Relaxed structures from a DFT study of these cases:
- a 2-atom Mg cluster on 4H-SiC(0001), with one H on each top Si atom
- a single Mg adatom on 4H-SiC(0001), with one H on each top Si atom
- a 3-atom Mg cluster on 4H-SiC(0001), with one H on each top Si atom
- a 4-atom Mg cluster on 4H-SiC(0001), with one H on each top Si atom

They can include metastable forms and reference structures, such as a clean host or a free molecule. Learned potentials proposed many of the starting structures, and made any amorphous part.

A slab (C48H24Mg3Si48), relaxed in r2SCAN+rVV10 with the first 36 atoms held:
123
Lattice="10.6518 0 0 -5.3259 9.2248 0 0 0 29.3" pbc="T T F"
H 0 0 2
H 5.326 0 2
H 2.663 1.537 2
H 7.989 1.537 2
H 0 3.075 2
H 5.326 3.075 2
H -2.663 4.612 2
H 2.663 4.612 2
H 0 6.15 2
H 5.326 6.15 2
H -2.663 7.687 2
H 2.663 7.687 2
C 0 0 3.098
C 5.326 0 3.098
C 2.663 1.537 3.098
C 7.989 1.537 3.098
C 0 3.075 3.098
C 5.326 3.075 3.098
C -2.663 4.612 3.098
C 2.663 4.612 3.098
C 0 6.15 3.098
C 5.326 6.15 3.098
C -2.663 7.687 3.098
C 2.663 7.687 3.098
Si 3.551 0 3.729
Si 8.876 0 3.729
Si 0.888 1.537 3.729
Si 6.214 1.537 3.729
Si -1.775 3.075 3.729
Si 3.551 3.075 3.729
Si 0.888 4.612 3.729
Si 6.214 4.612 3.729
Si -1.775 6.15 3.729
Si 3.551 6.15 3.729
Si -4.438 7.687 3.729
Si 0.888 7.687 3.729
C 3.551 -0.001 5.617
C 8.877 -0.001 5.617
C 0.888 1.537 5.617
C 6.214 1.537 5.617
C -1.775 3.074 5.617
C 3.551 3.074 5.617
C 0.888 4.612 5.617
C 6.214 4.612 5.617
C -1.775 6.149 5.617
C 3.551 6.149 5.617
C -4.438 7.687 5.617
C 0.888 7.687 5.617
Si 2.663 1.536 6.244
Si 7.989 1.536 6.244
Si 0 3.074 6.245
Si 5.326 3.074 6.245
Si 2.662 4.611 6.244
Si 7.989 4.611 6.244
Si 0 6.148 6.244
Si 5.325 6.148 6.244
Si -2.663 7.686 6.244
Si 2.662 7.686 6.244
Si 0 9.224 6.244
Si 5.326 9.223 6.244
C 2.662 1.535 8.128
C 7.988 1.535 8.128
C -0.001 3.073 8.128
C 5.326 3.072 8.128
C 2.662 4.61 8.127
C 7.989 4.61 8.128
C -0.001 6.148 8.128
C 5.325 6.147 8.127
C -2.663 7.686 8.127
C 2.662 7.685 8.128
C -0.001 9.223 8.128
C 5.325 9.223 8.127
Si 4.437 1.535 8.762
Si 9.763 1.535 8.762
Si 1.774 3.072 8.762
Si 7.101 3.072 8.762
Si -0.889 4.61 8.762
Si 4.437 4.609 8.76
Si 1.774 6.147 8.761
Si 7.101 6.147 8.76
Si -0.888 7.685 8.761
Si 4.437 7.685 8.76
Si -3.552 9.222 8.761
Si 1.774 9.222 8.761
C 4.438 1.535 10.655
C 9.763 1.536 10.654
C 1.774 3.072 10.654
C 7.101 3.073 10.655
C -0.888 4.611 10.655
C 4.437 4.609 10.652
C -3.55 6.148 10.651
C 1.775 6.148 10.653
C -0.887 7.685 10.653
C 4.438 7.685 10.652
C -3.551 9.223 10.653
C 1.774 9.223 10.653
Si 2.662 1.536 11.27
Si 7.989 1.536 11.27
Si 0 3.073 11.271
Si 5.325 3.074 11.27
Si -2.663 4.612 11.27
Si 2.663 4.611 11.267
Si 0 6.149 11.27
Si 5.326 6.147 11.265
Si -2.663 7.686 11.266
Si 2.663 7.686 11.267
Si 0 9.223 11.27
Si 5.325 9.223 11.269
H 2.662 1.534 12.761
H 7.989 1.534 12.76
H 0 3.073 12.761
H 5.324 3.076 12.76
H 2.664 4.612 12.758
H 7.986 4.615 12.76
H 0.001 6.149 12.761
H 5.327 6.146 12.757
H -2.665 7.685 12.758
H 2.664 7.684 12.758
H -0.001 9.222 12.76
H 5.326 9.22 12.76
Mg 3.589 6.298 15.71
Mg -4.167 7.747 15.786
Mg 5.415 6.125 18.41

A slab (C48H24Mg3Si48), relaxed in r2SCAN+rVV10 with the first 36 atoms held:
123
Lattice="10.6518 0 0 -5.3259 9.2248 0 0 0 29.3" pbc="T T F"
H 0 0 2
H 5.326 0 2
H 2.663 1.537 2
H 7.989 1.537 2
H 0 3.075 2
H 5.326 3.075 2
H -2.663 4.612 2
H 2.663 4.612 2
H 0 6.15 2
H 5.326 6.15 2
H -2.663 7.687 2
H 2.663 7.687 2
C 0 0 3.098
C 5.326 0 3.098
C 2.663 1.537 3.098
C 7.989 1.537 3.098
C 0 3.075 3.098
C 5.326 3.075 3.098
C -2.663 4.612 3.098
C 2.663 4.612 3.098
C 0 6.15 3.098
C 5.326 6.15 3.098
C -2.663 7.687 3.098
C 2.663 7.687 3.098
Si 3.551 0 3.729
Si 8.876 0 3.729
Si 0.888 1.537 3.729
Si 6.214 1.537 3.729
Si -1.775 3.075 3.729
Si 3.551 3.075 3.729
Si 0.888 4.612 3.729
Si 6.214 4.612 3.729
Si -1.775 6.15 3.729
Si 3.551 6.15 3.729
Si -4.438 7.687 3.729
Si 0.888 7.687 3.729
C 3.551 -0.001 5.617
C 8.877 -0.001 5.617
C 0.888 1.537 5.616
C 6.214 1.537 5.617
C -1.775 3.074 5.616
C 3.551 3.074 5.617
C 0.887 4.612 5.616
C 6.214 4.612 5.616
C -1.775 6.149 5.617
C 3.55 6.149 5.616
C -4.438 7.687 5.616
C 0.888 7.687 5.617
Si 2.663 1.536 6.245
Si 7.989 1.536 6.245
Si 0 3.073 6.245
Si 5.325 3.073 6.245
Si 2.662 4.611 6.245
Si 7.988 4.611 6.244
Si -0.001 6.149 6.245
Si 5.325 6.149 6.244
Si -2.663 7.686 6.245
Si 2.662 7.686 6.245
Si -5.326 9.223 6.245
Si 0 9.223 6.245
C 2.662 1.535 8.129
C 7.988 1.535 8.128
C -0.001 3.073 8.127
C 5.325 3.073 8.128
C 2.662 4.611 8.127
C 7.988 4.61 8.127
C -0.001 6.148 8.128
C 5.325 6.148 8.126
C -2.664 7.685 8.128
C 2.662 7.685 8.129
C -0.001 9.223 8.129
C 5.326 9.223 8.127
Si 4.437 1.535 8.764
Si 9.764 1.535 8.763
Si 1.774 3.073 8.763
Si 7.1 3.072 8.763
Si -0.889 4.609 8.762
Si 4.436 4.611 8.762
Si 1.774 6.147 8.763
Si 7.1 6.146 8.762
Si -0.889 7.685 8.763
Si 4.438 7.685 8.762
Si -3.552 9.222 8.764
Si 1.774 9.222 8.764
C -0.887 1.535 10.654
C 4.437 1.535 10.657
C 1.775 3.074 10.654
C 7.101 3.073 10.654
C -0.889 4.609 10.653
C 4.437 4.612 10.652
C 1.774 6.148 10.656
C 7.1 6.146 10.652
C -0.888 7.685 10.655
C 4.439 7.685 10.652
C -3.552 9.223 10.656
C 1.774 9.224 10.657
Si 2.661 1.538 11.272
Si 7.991 1.537 11.271
Si 0 3.074 11.272
Si 5.325 3.076 11.267
Si -2.663 4.611 11.272
Si 2.663 4.611 11.274
Si -0.002 6.146 11.271
Si 5.326 6.149 11.271
Si -2.665 7.684 11.268
Si 2.665 7.685 11.268
Si -0.001 9.222 11.272
Si 5.324 9.223 11.274
H 2.663 1.545 12.764
H 7.997 1.537 12.762
H 0 3.072 12.762
H 5.317 3.08 12.76
H -2.66 4.612 12.762
H 2.667 4.609 12.765
H -0.009 6.149 12.764
H 5.327 6.15 12.761
H -2.662 7.677 12.761
H 2.668 7.692 12.762
H -0.002 9.219 12.771
H 5.318 9.221 12.766
Mg 1.811 8.943 15.537
Mg 4.621 1.7 15.569
Mg -1.173 7.771 15.567

A slab (C48H24Mg3Si48), relaxed in r2SCAN+rVV10 with the first 36 atoms held:
123
Lattice="10.6518 0 0 -5.3259 9.2248 0 0 0 29.3" pbc="T T F"
H 0 0 2
H 5.326 0 2
H 2.663 1.537 2
H 7.989 1.537 2
H 0 3.075 2
H 5.326 3.075 2
H -2.663 4.612 2
H 2.663 4.612 2
H 0 6.15 2
H 5.326 6.15 2
H -2.663 7.687 2
H 2.663 7.687 2
C 0 0 3.098
C 5.326 0 3.098
C 2.663 1.537 3.098
C 7.989 1.537 3.098
C 0 3.075 3.098
C 5.326 3.075 3.098
C -2.663 4.612 3.098
C 2.663 4.612 3.098
C 0 6.15 3.098
C 5.326 6.15 3.098
C -2.663 7.687 3.098
C 2.663 7.687 3.098
Si 3.551 0 3.729
Si 8.876 0 3.729
Si 0.888 1.537 3.729
Si 6.214 1.537 3.729
Si -1.775 3.075 3.729
Si 3.551 3.075 3.729
Si 0.888 4.612 3.729
Si 6.214 4.612 3.729
Si -1.775 6.15 3.729
Si 3.551 6.15 3.729
Si -4.438 7.687 3.729
Si 0.888 7.687 3.729
C 3.551 0 5.617
C 8.876 0 5.617
C 0.888 1.538 5.617
C 6.214 1.537 5.617
C -1.775 3.075 5.617
C 3.551 3.075 5.617
C 0.888 4.612 5.617
C 6.214 4.612 5.617
C -1.775 6.15 5.617
C 3.551 6.15 5.617
C -4.438 7.687 5.617
C 0.888 7.687 5.617
Si 0 0 6.244
Si 5.326 0 6.245
Si 2.663 1.537 6.244
Si 7.989 1.537 6.245
Si 0 3.075 6.244
Si 5.326 3.075 6.245
Si -2.663 4.612 6.245
Si 2.663 4.612 6.244
Si 0 6.15 6.245
Si 5.326 6.15 6.245
Si -2.663 7.687 6.245
Si 2.663 7.687 6.245
C 0 0 8.127
C 5.327 0 8.128
C 2.663 1.538 8.127
C 7.989 1.537 8.128
C 0 3.075 8.128
C 5.326 3.075 8.129
C -2.663 4.612 8.128
C 2.663 4.613 8.127
C 0.001 6.15 8.128
C 5.326 6.15 8.128
C -2.663 7.688 8.128
C 2.663 7.687 8.128
Si 1.775 0.001 8.76
Si 7.101 -0.001 8.762
Si -0.887 1.537 8.761
Si 4.438 1.536 8.76
Si 1.776 3.075 8.76
Si 7.102 3.075 8.761
Si -0.887 4.613 8.761
Si 4.438 4.613 8.761
Si -3.55 6.15 8.761
Si 1.776 6.15 8.762
Si -0.887 7.687 8.761
Si 4.438 7.688 8.762
C 1.774 0.002 10.652
C 7.101 -0.001 10.654
C -0.888 1.536 10.653
C 4.438 1.536 10.652
C 1.778 3.075 10.652
C 7.101 3.074 10.654
C -0.888 4.612 10.654
C 4.438 4.612 10.653
C -3.551 6.149 10.654
C 1.776 6.149 10.654
C -0.887 7.686 10.653
C 4.438 7.687 10.654
Si 0 0 11.271
Si 5.326 -0.001 11.27
Si 2.663 1.537 11.27
Si 7.989 1.536 11.271
Si 0.002 3.074 11.263
Si 5.325 3.074 11.265
Si -2.663 4.612 11.268
Si 2.664 4.612 11.271
Si 0.001 6.15 11.27
Si 5.325 6.15 11.271
Si -2.663 7.689 11.264
Si 2.663 7.687 11.272
H 0.002 0.002 12.762
H 5.323 0.001 12.761
H 2.664 1.537 12.76
H 7.989 1.539 12.762
H 0.003 3.074 12.757
H 5.324 3.072 12.758
H -2.663 4.612 12.766
H 2.664 4.609 12.761
H -0.002 6.147 12.761
H 5.328 6.149 12.762
H -2.664 7.689 12.758
H 2.663 7.687 12.761
Mg -1.253 3.42 15.549
Mg 6.251 4.002 15.553
Mg -2.324 6.438 15.553

A slab (C48H24Mg3Si48), relaxed in r2SCAN+rVV10 with the first 36 atoms held:
123
Lattice="10.6518 0 0 -5.3259 9.2248 0 0 0 29.3" pbc="T T F"
H 0 0 2
H 5.326 0 2
H 2.663 1.537 2
H 7.989 1.537 2
H 0 3.075 2
H 5.326 3.075 2
H -2.663 4.612 2
H 2.663 4.612 2
H 0 6.15 2
H 5.326 6.15 2
H -2.663 7.687 2
H 2.663 7.687 2
C 0 0 3.098
C 5.326 0 3.098
C 2.663 1.537 3.098
C 7.989 1.537 3.098
C 0 3.075 3.098
C 5.326 3.075 3.098
C -2.663 4.612 3.098
C 2.663 4.612 3.098
C 0 6.15 3.098
C 5.326 6.15 3.098
C -2.663 7.687 3.098
C 2.663 7.687 3.098
Si 3.551 0 3.729
Si 8.876 0 3.729
Si 0.888 1.537 3.729
Si 6.214 1.537 3.729
Si -1.775 3.075 3.729
Si 3.551 3.075 3.729
Si 0.888 4.612 3.729
Si 6.214 4.612 3.729
Si -1.775 6.15 3.729
Si 3.551 6.15 3.729
Si -4.438 7.687 3.729
Si 0.888 7.687 3.729
C 3.551 0 5.616
C 8.877 0 5.616
C 0.888 1.537 5.617
C 6.214 1.538 5.617
C -1.775 3.075 5.617
C 3.551 3.075 5.617
C 0.888 4.612 5.617
C 6.214 4.612 5.617
C 3.551 6.149 5.617
C -1.775 6.15 5.617
C -4.438 7.687 5.617
C 0.888 7.688 5.617
Si 0 0 6.245
Si 5.326 0 6.245
Si 2.663 1.537 6.245
Si 7.989 1.538 6.245
Si 0 3.075 6.245
Si 5.326 3.075 6.246
Si -2.663 4.613 6.246
Si 2.663 4.612 6.245
Si 5.326 6.149 6.245
Si 0 6.15 6.245
Si -2.663 7.687 6.245
Si 2.663 7.687 6.245
C 0 0 8.129
C 5.326 0.001 8.128
C 2.663 1.537 8.128
C 7.988 1.538 8.128
C 0 3.075 8.128
C 5.326 3.075 8.129
C -2.663 4.613 8.129
C 2.663 4.612 8.129
C 5.326 6.149 8.129
C 0 6.15 8.128
C -2.662 7.687 8.129
C 2.663 7.687 8.129
Si 1.775 0 8.763
Si 7.101 0 8.763
Si -0.888 1.538 8.763
Si 4.438 1.537 8.764
Si 1.775 3.074 8.764
Si 7.101 3.075 8.764
Si -0.887 4.613 8.763
Si 4.438 4.612 8.764
Si 1.775 6.149 8.763
Si -3.551 6.15 8.764
Si -0.887 7.687 8.764
Si 4.438 7.687 8.763
C 1.775 0 10.655
C 7.1 0.001 10.654
C -0.889 1.539 10.654
C 4.438 1.537 10.656
C 1.774 3.074 10.655
C 7.101 3.075 10.655
C -0.887 4.612 10.655
C 4.439 4.612 10.657
C -3.551 6.15 10.657
C 1.775 6.149 10.655
C -0.887 7.687 10.655
C 4.438 7.687 10.655
Si -0.001 0.001 11.268
Si 5.326 0 11.274
Si 2.662 1.537 11.274
Si 7.989 1.538 11.274
Si -0.001 3.075 11.274
Si 5.326 3.073 11.272
Si -2.662 4.612 11.271
Si 2.662 4.611 11.272
Si 0 6.15 11.274
Si 5.325 6.15 11.271
Si -2.662 7.688 11.272
Si 2.661 7.688 11.268
H 5.327 0 12.764
H 10.65 0 12.762
H 2.661 1.535 12.764
H 7.989 1.538 12.764
H -0.001 3.075 12.764
H 5.326 3.075 12.764
H -2.663 4.612 12.763
H 2.664 4.612 12.764
H 0.002 6.149 12.764
H 5.326 6.151 12.772
H -2.664 7.686 12.764
H 2.664 7.688 12.762
Mg 6.211 4.812 15.516
Mg 3.389 6.301 15.557
Mg -4.561 7.996 15.608

A slab (C48H24Mg3Si48), relaxed in r2SCAN+rVV10 with the first 36 atoms held:
123
Lattice="10.6518 0 0 -5.3259 9.2248 0 0 0 29.3" pbc="T T F"
H 0 0 2
H 5.326 0 2
H 2.663 1.537 2
H 7.989 1.537 2
H 0 3.075 2
H 5.326 3.075 2
H -2.663 4.612 2
H 2.663 4.612 2
H 0 6.15 2
H 5.326 6.15 2
H -2.663 7.687 2
H 2.663 7.687 2
C 0 0 3.098
C 5.326 0 3.098
C 2.663 1.537 3.098
C 7.989 1.537 3.098
C 0 3.075 3.098
C 5.326 3.075 3.098
C -2.663 4.612 3.098
C 2.663 4.612 3.098
C 0 6.15 3.098
C 5.326 6.15 3.098
C -2.663 7.687 3.098
C 2.663 7.687 3.098
Si 3.551 0 3.729
Si 8.876 0 3.729
Si 0.888 1.537 3.729
Si 6.214 1.537 3.729
Si -1.775 3.075 3.729
Si 3.551 3.075 3.729
Si 0.888 4.612 3.729
Si 6.214 4.612 3.729
Si -1.775 6.15 3.729
Si 3.551 6.15 3.729
Si -4.438 7.687 3.729
Si 0.888 7.687 3.729
C 3.551 0 5.617
C 8.877 0 5.617
C 0.888 1.538 5.617
C 6.214 1.537 5.617
C -1.775 3.075 5.617
C 3.551 3.075 5.617
C 0.888 4.612 5.617
C 6.214 4.612 5.617
C -1.775 6.15 5.617
C 3.551 6.15 5.617
C -4.438 7.687 5.617
C 0.888 7.687 5.617
Si 0.001 0 6.244
Si 5.326 -0.001 6.245
Si 2.663 1.537 6.244
Si 7.989 1.537 6.245
Si 0 3.075 6.245
Si 5.326 3.074 6.245
Si -2.663 4.612 6.245
Si 2.663 4.612 6.245
Si 0 6.15 6.245
Si 5.327 6.15 6.245
Si -2.663 7.687 6.245
Si 2.663 7.687 6.244
C 0.001 0 8.128
C 5.326 0 8.128
C 2.664 1.538 8.128
C 7.989 1.537 8.128
C 0.001 3.075 8.128
C 5.326 3.075 8.128
C -2.663 4.612 8.128
C 2.663 4.612 8.128
C 0 6.149 8.128
C 5.327 6.149 8.128
C -2.662 7.687 8.128
C 2.663 7.687 8.128
Si 1.776 0 8.761
Si 7.101 0 8.761
Si -0.887 1.538 8.76
Si 4.439 1.537 8.762
Si 1.776 3.075 8.762
Si 7.102 3.075 8.761
Si -0.888 4.612 8.762
Si 4.439 4.612 8.761
Si -3.55 6.15 8.761
Si 1.775 6.149 8.761
Si -0.887 7.687 8.762
Si 4.439 7.687 8.76
C 1.777 -0.001 10.652
C 7.101 -0.001 10.653
C -0.888 1.537 10.652
C 4.439 1.537 10.655
C 1.776 3.074 10.654
C 7.101 3.075 10.653
C -0.888 4.612 10.655
C 4.438 4.611 10.653
C -3.55 6.149 10.654
C 1.775 6.148 10.653
C -0.887 7.686 10.655
C 4.438 7.686 10.652
Si 5.326 -0.001 11.271
Si 2.663 1.536 11.271
Si 7.988 1.537 11.267
Si 0 3.074 11.269
Si 5.326 3.075 11.271
Si -2.663 4.612 11.271
Si 2.663 4.612 11.271
Si 0 6.149 11.271
Si 5.326 6.149 11.268
Si -2.663 7.687 11.27
Si 2.663 7.687 11.267
Si -5.325 9.224 11.267
H 5.33 -0.001 12.761
H 2.66 1.535 12.761
H 7.989 1.537 12.759
H -0.002 3.071 12.761
H 5.328 3.076 12.761
H 2.663 4.614 12.761
H 7.988 4.611 12.761
H 0.003 6.148 12.761
H 5.324 6.15 12.76
H -2.666 7.688 12.76
H 2.663 7.686 12.759
H -5.325 9.224 12.758
Mg 9.545 1.304 15.815
Mg 4.204 7.292 15.817
Mg 3.929 8.913 18.639

A slab (C48H24Mg3Si48), relaxed in PBEsol with the first 36 atoms held:
123
Lattice="10.6518 0 0 -5.3259 9.2248 0 0 0 29.3" pbc="T T F"
H 0 0 2
H 5.326 0 2
H 2.663 1.537 2
H 7.989 1.537 2
H 0 3.075 2
H 5.326 3.075 2
H -2.663 4.612 2
H 2.663 4.612 2
H 0 6.15 2
H 5.326 6.15 2
H -2.663 7.687 2
H 2.663 7.687 2
C 0 0 3.098
C 5.326 0 3.098
C 2.663 1.537 3.098
C 7.989 1.537 3.098
C 0 3.075 3.098
C 5.326 3.075 3.098
C -2.663 4.612 3.098
C 2.663 4.612 3.098
C 0 6.15 3.098
C 5.326 6.15 3.098
C -2.663 7.687 3.098
C 2.663 7.687 3.098
Si 3.551 0 3.729
Si 8.876 0 3.729
Si 0.888 1.537 3.729
Si 6.214 1.537 3.729
Si -1.775 3.075 3.729
Si 3.551 3.075 3.729
Si 0.888 4.612 3.729
Si 6.214 4.612 3.729
Si -1.775 6.15 3.729
Si 3.551 6.15 3.729
Si -4.438 7.687 3.729
Si 0.888 7.687 3.729
C 3.551 0 5.617
C 8.877 0 5.618
C 0.889 1.537 5.617
C 6.214 1.536 5.617
C -1.776 3.074 5.617
C 3.55 3.075 5.618
C 0.888 4.613 5.617
C 6.213 4.612 5.617
C -1.775 6.15 5.617
C 3.551 6.15 5.617
C -4.438 7.687 5.617
C 0.888 7.688 5.617
Si 0.001 0 6.247
Si 5.326 0 6.249
Si 2.663 1.537 6.248
Si 7.989 1.537 6.248
Si 0 3.075 6.246
Si 5.326 3.074 6.247
Si -2.663 4.612 6.247
Si 2.663 4.613 6.247
Si 5.327 6.15 6.247
Si 0 6.15 6.248
Si -2.662 7.688 6.248
Si 2.663 7.688 6.247
C 0 0 8.131
C 5.327 0 8.134
C 2.663 1.538 8.134
C 7.989 1.537 8.134
C 0 3.075 8.129
C 5.325 3.075 8.133
C -2.663 4.612 8.131
C 2.663 4.614 8.132
C 0.001 6.149 8.133
C 5.326 6.15 8.131
C -2.662 7.687 8.133
C 2.664 7.688 8.132
Si 1.775 0 8.768
Si 7.101 0 8.77
Si -0.886 1.538 8.767
Si 4.439 1.537 8.769
Si 1.775 3.076 8.767
Si 7.101 3.075 8.768
Si -0.888 4.611 8.766
Si 4.438 4.613 8.767
Si -3.55 6.149 8.766
Si 1.776 6.151 8.769
Si -0.887 7.687 8.768
Si 4.439 7.687 8.767
C 1.774 0 10.662
C 7.103 0.002 10.665
C -0.884 1.538 10.658
C 4.437 1.537 10.664
C 1.775 3.078 10.658
C 7.101 3.076 10.663
C -0.889 4.61 10.657
C 4.436 4.615 10.659
C 1.778 6.149 10.663
C 7.099 6.145 10.658
C -0.886 7.686 10.664
C 4.442 7.687 10.658
Si 5.327 0 11.281
Si 10.651 0 11.28
Si 2.659 1.54 11.276
Si 7.993 1.54 11.277
Si 0 3.076 11.279
Si 5.325 3.078 11.276
Si -2.661 4.613 11.281
Si 2.663 4.612 11.282
Si 0.001 6.145 11.274
Si 5.326 6.15 11.28
Si -2.665 7.684 11.272
Si 2.667 7.687 11.277
H 2.674 1.548 12.787
H 7.996 1.523 12.788
H 0.002 3.078 12.782
H 5.307 3.073 12.786
H -2.659 4.618 12.785
H 2.666 4.609 12.785
H 5.327 6.148 12.782
H -0.011 6.159 12.785
H -2.651 7.67 12.784
H 2.669 7.697 12.786
H -0.003 9.222 12.805
H 5.323 9.223 12.783
Mg -0.842 7.645 15.119
Mg 7.121 0.134 15.2
Mg 4.326 1.554 15.161

A slab (C48H24Mg3Si48), relaxed in rev-vdW-DF2 with the first 36 atoms held:
123
Lattice="10.6518 0 0 -5.3259 9.2248 0 0 0 29.3" pbc="T T F"
H 0 0 2
H 5.326 0 2
H 2.663 1.537 2
H 7.989 1.537 2
H 0 3.075 2
H 5.326 3.075 2
H -2.663 4.612 2
H 2.663 4.612 2
H 0 6.15 2
H 5.326 6.15 2
H -2.663 7.687 2
H 2.663 7.687 2
C 0 0 3.098
C 5.326 0 3.098
C 2.663 1.537 3.098
C 7.989 1.537 3.098
C 0 3.075 3.098
C 5.326 3.075 3.098
C -2.663 4.612 3.098
C 2.663 4.612 3.098
C 0 6.15 3.098
C 5.326 6.15 3.098
C -2.663 7.687 3.098
C 2.663 7.687 3.098
Si 3.551 0 3.729
Si 8.876 0 3.729
Si 0.888 1.537 3.729
Si 6.214 1.537 3.729
Si -1.775 3.075 3.729
Si 3.551 3.075 3.729
Si 0.888 4.612 3.729
Si 6.214 4.612 3.729
Si -1.775 6.15 3.729
Si 3.551 6.15 3.729
Si -4.438 7.687 3.729
Si 0.888 7.687 3.729
C 3.551 0 5.624
C 8.877 0 5.624
C 0.888 1.537 5.624
C 6.214 1.537 5.625
C -1.775 3.075 5.624
C 3.551 3.075 5.624
C 0.888 4.612 5.624
C 6.214 4.612 5.624
C -1.775 6.15 5.624
C 3.551 6.15 5.624
C -4.438 7.687 5.624
C 0.888 7.687 5.624
Si 0 0 6.259
Si 5.326 0 6.259
Si 2.663 1.538 6.26
Si 7.989 1.537 6.26
Si 0.001 3.075 6.259
Si 5.327 3.075 6.26
Si -2.663 4.612 6.259
Si 2.663 4.612 6.259
Si 0 6.149 6.259
Si 5.326 6.149 6.259
Si -2.663 7.687 6.259
Si 2.663 7.687 6.259
C 0 0 8.148
C 5.327 0 8.15
C 0.001 3.074 8.15
C -2.662 4.612 8.149
C 2.663 4.612 8.149
C 0 6.149 8.15
C 5.326 6.149 8.148
C -2.663 7.687 8.15
C 2.663 7.687 8.15
C 2.664 1.537 8.15
C 7.989 1.538 8.151
C 5.327 3.075 8.151
Si 1.775 0 8.789
Si 7.102 0 8.79
Si -0.887 1.537 8.79
Si 4.439 1.537 8.79
Si 1.776 3.075 8.791
Si 7.102 3.075 8.792
Si -0.888 4.611 8.79
Si 4.438 4.612 8.789
Si -3.551 6.148 8.789
Si 1.776 6.149 8.789
Si -0.887 7.687 8.788
Si 4.439 7.687 8.788
C 1.774 0.001 10.687
C 7.102 0 10.69
C -0.886 1.538 10.689
C 4.439 1.538 10.69
C 1.777 3.075 10.692
C 7.104 3.077 10.693
C -0.887 4.611 10.689
C 4.438 4.614 10.688
C 1.777 6.149 10.688
C 7.101 6.148 10.687
C -0.887 7.687 10.689
C 4.441 7.688 10.686
Si 0 0 11.314
Si 5.327 0 11.311
Si 2.663 1.536 11.314
Si 7.991 1.538 11.315
Si 0.001 3.075 11.315
Si 5.327 3.077 11.312
Si -2.661 4.615 11.32
Si 2.664 4.613 11.316
Si 0.002 6.148 11.31
Si 5.326 6.15 11.313
Si -2.665 7.687 11.306
Si 2.666 7.686 11.308
H 5.324 0.001 12.818
H 10.647 0 12.814
H 2.673 1.519 12.818
H 7.99 1.533 12.816
H 0 3.075 12.816
H 5.321 3.076 12.815
H -2.65 4.638 12.822
H 2.666 4.613 12.816
H -0.001 6.148 12.812
H 5.323 6.15 12.814
H -2.667 7.686 12.81
H 2.668 7.69 12.812
Mg -1.193 7.555 15.441
Mg 4.509 1.583 15.485
Mg 1.828 8.854 15.537

A slab (C48H24Mg3Si48), relaxed in PBEsol with the first 36 atoms held:
123
Lattice="10.6518 0 0 -5.3259 9.2248 0 0 0 29.3" pbc="T T F"
H 0 0 2
H 5.326 0 2
H 2.663 1.537 2
H 7.989 1.537 2
H 0 3.075 2
H 5.326 3.075 2
H -2.663 4.612 2
H 2.663 4.612 2
H 0 6.15 2
H 5.326 6.15 2
H -2.663 7.687 2
H 2.663 7.687 2
C 0 0 3.098
C 5.326 0 3.098
C 2.663 1.537 3.098
C 7.989 1.537 3.098
C 0 3.075 3.098
C 5.326 3.075 3.098
C -2.663 4.612 3.098
C 2.663 4.612 3.098
C 0 6.15 3.098
C 5.326 6.15 3.098
C -2.663 7.687 3.098
C 2.663 7.687 3.098
Si 3.551 0 3.729
Si 8.876 0 3.729
Si 0.888 1.537 3.729
Si 6.214 1.537 3.729
Si -1.775 3.075 3.729
Si 3.551 3.075 3.729
Si 0.888 4.612 3.729
Si 6.214 4.612 3.729
Si -1.775 6.15 3.729
Si 3.551 6.15 3.729
Si -4.438 7.687 3.729
Si 0.888 7.687 3.729
C 3.551 0 5.618
C 8.877 0 5.617
C 0.888 1.538 5.617
C 6.214 1.537 5.617
C -1.775 3.075 5.617
C 3.551 3.075 5.618
C 0.888 4.612 5.617
C 6.214 4.612 5.617
C -1.775 6.149 5.617
C 3.551 6.149 5.617
C -4.438 7.687 5.617
C 0.888 7.687 5.617
Si 0 0 6.246
Si 5.327 -0.001 6.247
Si 2.663 1.537 6.247
Si 7.989 1.537 6.247
Si 0 3.075 6.247
Si 5.326 3.075 6.247
Si -2.663 4.612 6.247
Si 2.663 4.612 6.247
Si 0 6.149 6.247
Si 5.326 6.15 6.247
Si -2.663 7.687 6.247
Si 2.663 7.687 6.247
C 0.001 0 8.131
C 5.326 -0.001 8.132
C 2.664 1.538 8.132
C 7.989 1.537 8.132
C 0.001 3.075 8.132
C 5.326 3.075 8.132
C -2.663 4.612 8.132
C 2.663 4.612 8.132
C 0 6.149 8.132
C 5.326 6.149 8.132
C -2.662 7.687 8.132
C 2.663 7.686 8.131
Si 1.776 0 8.766
Si 7.102 -0.001 8.767
Si -0.887 1.537 8.765
Si 4.439 1.537 8.768
Si 1.775 3.074 8.768
Si 7.101 3.075 8.767
Si -0.888 4.612 8.767
Si 4.438 4.612 8.767
Si -3.55 6.15 8.767
Si 1.775 6.149 8.767
Si -0.887 7.687 8.767
Si 4.439 7.687 8.765
C 1.778 0 10.659
C 7.101 0 10.66
C -0.888 1.537 10.658
C 4.439 1.537 10.661
C 1.776 3.074 10.662
C 7.101 3.076 10.66
C -0.888 4.612 10.661
C 4.438 4.611 10.66
C -3.55 6.15 10.661
C 1.775 6.147 10.66
C -0.887 7.687 10.661
C 4.438 7.686 10.658
Si 0.001 -0.001 11.274
Si 5.326 -0.001 11.278
Si 2.664 1.536 11.278
Si 7.989 1.538 11.274
Si 0 3.074 11.277
Si 5.326 3.075 11.278
Si -2.663 4.612 11.278
Si 2.663 4.612 11.278
Si 0 6.149 11.278
Si 5.326 6.149 11.275
Si -2.662 7.687 11.278
Si 2.663 7.686 11.274
H 5.327 0 12.781
H 10.644 0.001 12.783
H 2.662 1.536 12.782
H 8 1.538 12.783
H -0.007 3.064 12.784
H 5.327 3.075 12.782
H -2.663 4.61 12.782
H 2.665 4.616 12.783
H 0.002 6.149 12.781
H 5.316 6.157 12.784
H -2.664 7.687 12.781
H 2.673 7.682 12.783
Mg 9.557 1.37 15.412
Mg 4.215 7.397 15.407
Mg 3.916 8.991 18.214
